First-principles data

Crystal & Space group & Case & Functional & Refractive index n of the film at 238 nm & 238 nm k value of the film \\
\hline
BiRuO4 & C2/c & gap: HSE06, wavelength: 238, period: 96, width: 29, height: 144 & r2SCAN with the gap of HSE06, with independent particles & 2.28 & 0.92 \\